bare Ta(110) substrate, ordered monolayer of the alkyne C6H10 (R-C≡CH → RCC* + ½ H2, R = butyl), surface density 5.21 molecules per nm², 2 in each cell / BEEF-vdW on rev-vdW-DF2 geometries (remark: this kind of calculation missed its lab check; such changes were mostly too negative) / change in work function after coating (Δφ): -0.79 eV
antiparallel bilayer of H-WTe2 on GaS in AbbA AcA stacking, stacking order: bottom → top, anions: uppercase, in-plane lattices: strained to match / r²SCAN+rVV10 (remark: not checked against measurements) / sliding energy relative to the AbbA BaB registry: 71.26 meV per unit cell / d$_{int}$ (distance between the layers' facing atomic planes): 4.030 angstrom / potential step ΔV (upper minus lower vacuum): -14.3 mV
TiSi$_2$ (space group Cmcm, #63), point defect Ag$_{i}$ / PBEsol on r²SCAN geometries (remark: not checked against measurements) / solution energy of Ag relative to bulk Ag: 4.59 eV
2×1-reconstructed (100) face of silicon with one hydrogen atom chemisorbed on every dimer atom, band of the symmetric Si-O stretch of O bonded to C and Si (mixed with the skeletal bend at CH bonded to two C; the lower in wavenumber of 2 such; one mode per cell) at the reacting site after the step Si-H* + SiPh(OMe)3 → Si-SiPh(OMe)2* + MeOH, 1.2 nm² per periodic cell / DFT-PBEsol (remark: not checked against measurements; the product may have lower forms; rough, from few k-points) / integrated IR absorption intensity per cell, summed over both in-plane polarisations: 43 km/mol
an S vacancy with added NH near the interface of amorphous Al2O3 on monolayer MoS2, 1.5 Å into the monolayer MoS2 from interface 1 / r²SCAN+rVV10 (remark: one site in one model; not checked against measurements) / passivation reaction energy (negative if exothermic) exchanging atoms with N2 molecules and H2 molecules (Fermi level at mid-gap of monolayer MoS2): -2.94 eV / passivation reaction energy (negative if exothermic) from NH3, releasing H2 (Fermi level at mid-gap of monolayer MoS2): -1.95 eV
H-transfer step from adsorbed CH$_2$C to the Ir(100) surface, CH$_2$C* → CHC* + H* / optB88-vdW//rev-vdW-DF2 (remark: not checked against measurements) / ΔE of reaction with adsorbates at infinite separation: -0.30 eV
amorphous multicomponent oxide with In, Ga and Zn cations in a mole ratio of 1:3:2, O atom (bonded to 1 In and 2 Ga; 2.43 Å from the defect) at interstitial H (charge -1; as a hydroxyl; nearest metals Ga at 2.4 Å, Ga at 2.7 Å, Ga at 2.7 Å, In at 2.7 Å and In at 2.8 Å) / HSE06 on r²SCAN geometries (remark: such values missed their lab check; a learned potential made the glass; metals trap two of the electrons, and in HSE06 such forms are almost never as stable as charge +1) / ¹⁷O C_Q: 4.52 MHz
ordered GeSe$_{0.25}$S$_{0.75}$ (space group P$\bar{1}$, #2), point defect C$_{Ge}$, ordered alloy, 2i site coordinated by 2 S and 1 Se, mean distance 2.47 Å / DD-RSH-CAM / q$_{max}$ (stable charge states): 2 e
Si$_3$H$_8$* → SiH$_3$SiH$_2$SiH$_2$* + H* on the Si-terminated CoSi$_2$(111) surface with 0.7 iPr-DAD/nm² preadsorbed, 1.49 nm² cell, iPr-dad: 1,4-diisopropyl-1,4-diazabutadiene / r²SCAN+rVV10//rev-vdW-DF2 (remark: the same calculation in rev-vdW-DF2 missed its lab check on clean surfaces' barriers; an adsorbed state may be short-lived) / activation energy of the reverse reaction from the separately adsorbed products: 1.75 eV
Zr at the Σ13 (510) symmetric tilt grain boundary about [001] in bcc Mo, areal solute density 1/0.76 nm⁻² / RPBE (remark: only its sign in r2SCAN was checked against measurements) / change in ideal work of separation per segregant atom, Rice-Wang thermodynamic model, segregant at its most favourable site on either fracture surface (negative if embrittling): 0.04 eV
excess carbon atom in a-Ta$_{75}$Si$_{25}$, single cell, most stable site, Ta neighbors at 2.15, 2.16, 2.17, 2.18, 2.28, 2.36 Å, ZPE not included / RPBE on rescaled r²SCAN geometries (remark: not checked against measurements; the glass itself settled at a site, which makes this unsure; a most stable site has a host atom moved to another place, and a lower one may have been missed; a learned potential made the glass) / solution energy per solute atom at the energetically preferred site, with respect to diamond: -1.81 eV
gaseous AsMe2(OiPr), name: isopropoxydimethylarsine / PBE0-D3(BJ)//ωB97X-D3(BJ) (remark: not checked against measurements; the ion is at best metastable) / electron affinity E(optimized neutral) − E(optimized anion): -0.57 eV / anion vertical detachment energy: 0.97 eV
Pd interface diffusion at the Cu(111) ∥ β-Si$_3$N$_4$(0001) CSL interface, 9:1 supercell match, relative rotation 0°, with the strain (-0.3% and -0.3%) applied to Si$_3$N$_4$ / DFT-r2SCAN (remark: this method missed its lab check; an idealized interface) / substitutional Pd energy relative to the most stable Pd site there: 0.00 eV / relative energy of the substitutional Pd–vacancy pair on Cu sites, referenced to the most stable Pd state there: 0.72 eV / Pd interstitial(cy) energy relative to the Pd ground-state configuration there: 0.46 eV
W$_2$N (space group I4$_1$/amd, #141), interstitial Mn diffusion / DFT-r2SCAN (remark: not checked against measurements; the host's order may not be its lowest; the ideal crystal is unstable in this method) / 3D migration barrier: 1.22 eV / transition-state solution energy of Mn, highest saddle, vs. elemental bulk Mn: 6.20 eV
theta-TaN (space group P$\bar{6}$m2, #187), nearest-neighbor Pd$_{Ta}$–V$_{Ta}$ pair, lowest-energy structure on the migration pathway / RPBE (remark: a rival form or path lies close; not checked against measurements) / P$_{min}$, lowest principal value of the elastic dipole tensor P$_{ij}$ (P > 0 for expansion): -19.7 eV / intermediate principal elastic dipole component (sign convention: positive = expansive): 2.7 eV / highest principal component of the elastic dipole tensor, P$_{max}$ (positive for expansion of the host): 3.1 eV
a-GaZnO (Ga:Zn = 1:1), Zn atom (bonded to 4 O; 2.35 Å from the defect) at interstitial H (charge -1; as H on metal; nearest metals Zn at 1.7 Å, Zn at 1.8 Å, Zn at 2.3 Å, Zn at 2.4 Å and Zn at 2.7 Å) / HSE06 on r²SCAN geometries (remark: such values missed their lab check; a learned potential made the glass; usually not the lowest form at this charge; includes a lasting rearrangement of the glass) / ⁶⁷Zn quadrupolar coupling constant C_Q: 26.0 MHz